{"compound": "Ag2IF", "space_group": "Cmce", "method": "r2SCAN+rVV10", "formation energy [eV per atom]": -0.7}